Simulation summary

r2SCAN with HSE06 band edges predicts that a Zr-for-Lu substitution in barium lutetium oxide Ba3Lu4O9 [R3, No. 146] (3a (0, 0, 0.3)) (remark: further charges may be stable) has a number of singly occupied orbitals in the +1 charge state of 0.00 and a number of singly occupied orbitals in the 0 charge state of 1. r2SCAN with HSE06 band edges predicts that a Si vacancy defect in Cu2HgSiTeS3 [Cm, No. 8] (remark: further charges may be stable) has a number of singly occupied orbitals in the +2 charge state of 0.00, a number of singly occupied orbitals in the 0 charge state of 0.00, a number of singly occupied orbitals in the -1 charge state of 1 and a number of singly occupied orbitals in the -3 charge state of 1. r2SCAN with HSE06 band edges predicts that a N-for-O substitution in barium lanthanum platinum oxide BaLa2PtO5 [P4/mbm, No. 127] (8k site at (0.36, 0.86, 0.25)) has a number of singly occupied orbitals in the +1 charge state of 2, a number of singly occupied orbitals in the 0 charge state of 1 and a number of singly occupied orbitals in the -1 charge state of 0.00. r2SCAN with HSE06 band edges gives interstitial H in Ca3VN3 [Cmcm] a number of singly occupied orbitals in the +1 charge state of 0.00 and a number of singly occupied orbitals in the 0 charge state of 1. r2SCAN+rVV10 with HSE06 band edges gives a Rb vacancy defect in rubidium platinum chloride Rb2PtCl6 [Fm-3m, No. 225] (remark: further charges may be stable) a number of singly occupied orbitals in the 0 charge state of 1 and a number of singly occupied orbitals in the -1 charge state of 0.00. r2SCAN with HSE06 band edges predicts that the O self-interstitial in RbNa2BO3 [Pmmn, No. 59] (remark: further charges may be stable) has a number of singly occupied orbitals in the 0 charge state of 0.00, a number of singly occupied orbitals in the -1 charge state of 1 and a number of singly occupied orbitals in the -2 charge state of 0.00. r2SCAN+rVV10 with HSE06 band edges gives a Nb-for-Ti substitution in barium titanium antimonide Ba4TiSb4 [P42/nmc, No. 137] a number of singly occupied orbitals in the +1 charge state of 0.00 and a number of singly occupied orbitals in the 0 charge state of 1. r2SCAN with HSE06 band edges gives a Cl-for-O substitution in lithiowodginite (LiTa3O8) (site (0.15, 0.05, 0.06), multiplicity 8, Wyckoff letter f) a number of singly occupied orbitals in the +1 charge state of 0.00, a number of singly occupied orbitals in the 0 charge state of 1 and a number of singly occupied orbitals in the -1 charge state of 0.00. r2SCAN with HSE06 band edges predicts that a Zr-for-Bi substitution in BiPO4 [P21/m, No. 11] has a number of singly occupied orbitals in the +1 charge state of 0.00, a number of singly occupied orbitals in the 0 charge state of 1 and a number of singly occupied orbitals in the -1 charge state of 0.00. r2SCAN with HSE06 band edges predicts that a Ca vacancy defect in ordered CaGe0.5Si0.5N2 [I-4, No. 82] (2c site (0, 0.5, 0.25)) has a number of singly occupied orbitals in the -1 charge state of 1 and a number of singly occupied orbitals in the -2 charge state of 0.00. r2SCAN with HSE06 band edges predicts that a F-for-O substitution in rhombohedral BiAlO3 (remark: further charges may be stable) has a number of singly occupied orbitals in the +1 charge state of 0.00 and a number of singly occupied orbitals in the 0 charge state of 1. r2SCAN+rVV10 with HSE06 band edges predicts that Fe on Sb's site in Sb2Se3 [C2/m] (site 4i at 0.3 0 0.86) has a number of singly occupied orbitals in the 0 charge state of 5 and a number of singly occupied orbitals in the -1 charge state of 4. r2SCAN with HSE06 band edges predicts that Cu on Be's site in wurtzite BeSe [P63mc] (remark: further charges may be stable) has a number of singly occupied orbitals in the 0 charge state of 1 and a number of singly occupied orbitals in the -1 charge state of 0.00. r2SCAN with HSE06 band edges gives antisite Mg on the Pt sublattice in double perovskite La2MgPtO6 (remark: further charges may be stable) a number of singly occupied orbitals in the -1 charge state of 1 and a number of singly occupied orbitals in the -2 charge state of 0.00. r2SCAN with HSE06 band edges predicts that Na vacancy in NaPrO2 [I41/amd] (remark: further charges may be stable) has a number of singly occupied orbitals in the 0 charge state of 1 and a number of singly occupied orbitals in the -1 charge state of 0.00. r2SCAN with HSE06 band edges gives interstitial Sn in TiSnO4 [Cm] (remark: further charges may be stable) a number of singly occupied orbitals in the +4 charge state of 0.00 and a number of singly occupied orbitals in the +3 charge state of 1.